Calculated properties

crystal; space group; case; method; remark; substitution energy [eV]
In2AlAs2Sb; P3m1; Si_Sb defect, under -1.6% of biaxial strain in the (0001) plane (on the ordered crystal's own axes), 1 in 4; MACE-MPA-0 (machine-learned potential); -; 0.5
Si3C2Ge; Pmm2; B_Si defect (site 2 of 4), 1 in 12; GGA-PBEsol; -; 0.3
CdSnSb2; R3m; Al_Sn defect, 1 in 7; DFT-LDA; doubtful: it includes the strain energy of another functional's geometry; -0.2
Nb4Se7Te; P3m1; Ta substituting for Nb (site 4 of 4), 1 in 12; GGA-PBE; doubtful: it includes the strain energy of another functional's geometry; 0.1
SnMoSe4; P-6m2; P substituting for Se (next to 3 Mo), 1 in 16; r²SCAN+rVV10; doubtful: it includes the strain energy of another functional's geometry; 1.1
HfTa2Nb2C5; Cm; N_C defect (next to 3 Nb and 3 Ta), 1 in 15; r²SCAN+SOC; doubtful: it includes the strain energy of another functional's geometry; -1.0
Hf2TiC3; P-3m1; B substituting for C (next to 3 Hf and 3 Ti), 1 in 12; PW91; doubtful: it includes the strain energy of another functional's geometry; 1.1
Cd2MnS3; P3m1; Cl substituting for S (next to 3 Cd and 1 Mn), 1 in 12; GGA-PBE; not the ground state; 0.6
ZrSiS; P4/nmm; Cl_S defect, 1 in 8; SCAN; doubtful: it includes the strain energy of another functional's geometry; 0.8
GeSi5N8; R-3m; S substituting for N (next to 4 Si), 1 in 16; GGA-PBEsol; doubtful; 4.1
Al4P3As; R3m; Sb substituting for As, 1 in 4; GGA-PBEsol; -; 1.1
chalcopyrite ZnSnP2; I-42d; Au_Zn defect, 1 in 8; PBE+D3; doubtful: it includes the strain energy of another functional's geometry; 1.1
La2Si2O7; P21/m; N_O defect (site 4 of 5), 1 in 28; r²SCAN; -; 5.5
ZnS; R3m; As_S defect (site 1 of 3), 1 in 12; PBEsol+D3; -; 3.0
Si8C5Ge3; P-4; Sb substituting for Ge (site 1 of 2), 1 in 6; GGA-PBE; doubtful: it includes the strain energy of another functional's geometry; 1.5
SrAl2Si2; P-3m1; Ga substituting for Al, 1 in 12; PET-OMAD-S (machine-learned potential); -; 0.1
Ta3NbO10; Amm2; As_O defect (site 3 of 6), 1 in 20; SevenNet-0 (machine-learned potential); -; 5.0
NbW3Se8; P-6m2; As_Se defect (site 2 of 4), 1 in 24; optB88-vdW; doubtful: it includes the strain energy of another functional's geometry; 1.5
Sn5SiC6; P31m; B_C defect (site 3 of 3), 1 in 18; SevenNet-0 (machine-learned potential); -; 0.1
W2MoSi6; C222; vanadium substitutional on Mo, 1 in 4; GGA-PBEsol; -; -0.3
Hf2Se3Te; P3m1; Sb_Se defect (site 2 of 3), 1 in 12; PBE+D3(BJ); -; 2.4
Si; -; Ge_Si defect, 1 in 54; GGA-PBE; -; 0.1
WMo3S5Se3; Cm; Re_Mo defect (site 1 of 3), 1 in 6; rev-vdW-DF2; doubtful: it includes the strain energy of another functional's geometry; 1.8
SnSi3; R3m; As_Si defect (next to 3 Si and 1 Sn), under +3% of biaxial strain in the (0001) plane ({111} on the underlying cubic axes), 1 in 21; MACE-MPA-0 (machine-learned potential); -; -0.1